{"formula": "ScMn2Al5", "sg": "I4/mmm", "case": "(100) surface, 9.8 Å thick layer", "xc": "HSE06 hybrid DFT", "remark": "doubtful: it includes the strain energy of another functional's geometry", "specific surface energy [J m⁻²]": 1.44}
{"formula": "SrMg4Ag2", "sg": "P4_2/mnm", "case": "(001) surface, 4.6 Å thick layer", "xc": "DFT (PBEsol)", "specific surface energy [J m⁻²]": 0.84}
{"formula": "MgZn2O3", "sg": "Pmn2_1", "case": "(010) surface, 9.6 Å thick layer", "xc": "PET-MAD-S 1.6 (machine-learned potential)", "specific surface energy [J m⁻²]": 1.52}
{"formula": "InSn2", "sg": "I4/mmm", "case": "(001) surface, 14.7 Å thick layer", "xc": "LDA+SOC", "remark": "doubtful: it includes the strain energy of another functional's geometry", "specific surface energy [J m⁻²]": 0.52}
{"formula": "La3PSe2", "sg": "Immm", "case": "(001) surface, 6.4 Å thick layer", "xc": "DFT (PBEsol)", "specific surface energy [J m⁻²]": 0.85}
{"formula": "Ti2AlO5", "sg": "Cmcm", "case": "(001) surface, 4.8 Å film", "xc": "DFT (PBEsol)", "specific surface energy [J m⁻²]": 1.55}
{"formula": "TiPtGa", "sg": "P6_3/mmc", "case": "(11-20) surface, 6.5 Å thick layer", "xc": "DFT-LDA", "remark": "doubtful: it includes the strain energy of another functional's geometry", "specific surface energy [J m⁻²]": 2.20}
{"formula": "Co3Ag2Cu2", "sg": "I4mm", "case": "(100) surface, 4.0 Å thick layer", "xc": "HSE06 hybrid DFT", "remark": "doubtful: it includes the strain energy of another functional's geometry", "specific surface energy [J m⁻²]": 1.28}
{"formula": "BaAgSF", "sg": "P4/nmm", "case": "(100) surface, 4.2 Å thick layer", "xc": "DFT (PBEsol)", "specific surface energy [J m⁻²]": 0.62}
{"formula": "CaPtAs", "sg": "P-6m2", "case": "(11-20) surface, 4.2 Å thick layer", "xc": "SG4", "remark": "doubtful: it includes the strain energy of another functional's geometry", "specific surface energy [J m⁻²]": 0.94}
{"formula": "TiVS3", "sg": "P21/m", "case": "(100) surface, 11.4 Å film", "xc": "DFT (PBEsol)", "specific surface energy [J m⁻²]": 1.03}
{"formula": "Mg2CdTe3", "sg": "Cc", "case": "(010) surface, 6.8 Å thick layer", "xc": "r2SCAN meta-GGA", "specific surface energy [J m⁻²]": 0.35}
{"formula": "WRuGe2", "sg": "Fm-3m", "case": "(110) surface, 6.5 Å thick layer", "xc": "r2SCAN meta-GGA", "specific surface energy [J m⁻²]": 1.13}
{"formula": "Ti2ZnAl3", "sg": "P63/mmc", "case": "(10-10) surface, 13.3 Å film", "xc": "r2SCAN meta-GGA", "specific surface energy [J m⁻²]": 1.77}
{"formula": "SrHF", "sg": "P4/nmm", "case": "(101) surface, 13.3 Å thick layer", "xc": "LAK", "remark": "doubtful: it includes the strain energy of another functional's geometry", "specific surface energy [J m⁻²]": 0.43}
{"formula": "LaBiO4", "sg": "C2/c", "case": "(001) surface, 4.1 Å thick layer", "xc": "HSE06 hybrid DFT", "specific surface energy [J m⁻²]": 0.64}
{"formula": "HfTa4Nb5", "sg": "P4/mmm", "case": "(110) surface, 9.3 Å thick layer", "xc": "r2SCAN+SOC", "remark": "doubtful: it includes the strain energy of another functional's geometry", "specific surface energy [J m⁻²]": 2.25}
{"formula": "Mg2PtAg3O6", "sg": "C2/m", "case": "(100) surface, 7.6 Å thick layer", "xc": "HSE06 hybrid DFT", "remark": "doubtful: it includes the strain energy of another functional's geometry", "specific surface energy [J m⁻²]": 0.88}
{"formula": "Ga2Sn2Bi", "sg": "P4/mbm", "case": "(100) surface, 8.6 Å film", "xc": "DFT-LDA", "specific surface energy [J m⁻²]": 0.52}
{"formula": "Sc3Pt4In", "sg": "R-3m", "case": "(10-10) surface, 6.6 Å thick layer", "xc": "PET-OMat-S (machine-learned potential)", "specific surface energy [J m⁻²]": 1.19}
{"formula": "MgCdS2", "sg": "R3m", "case": "(11-20) surface, 10.2 Å thick layer", "xc": "DFT (PBEsol)", "specific surface energy [J m⁻²]": 0.53}
{"formula": "Ba4AsSe2", "sg": "Cmcm", "case": "(010) surface, 15.1 Å film", "xc": "DFT (PBEsol)", "specific surface energy [J m⁻²]": 0.50}
{"formula": "WCoNi2", "sg": "I4/mmm", "case": "(100) surface, 5.2 Å film", "xc": "PET-OMat-S (machine-learned potential)", "specific surface energy [J m⁻²]": 2.95}
{"formula": "Pt2AuTe3", "sg": "P-3m1", "case": "(0001) surface, 15.3 Å thick layer", "xc": "r2SCAN meta-GGA", "specific surface energy [J m⁻²]": 0.24}